- beta-BFe: revPBE G<sub>iso</sub> 139 GPa, Young's modulus of a randomly oriented polycrystal 356 GPa, isotropic Poisson's ratio 0.282, elastic constant C<sub>11</sub> 362 GPa, elastic constant C<sub>12</sub> 230 GPa, elastic constant C<sub>13</sub> 173 GPa [experiment: Young's modulus = 343 GPa (298 K), Poisson's ratio = 0.15]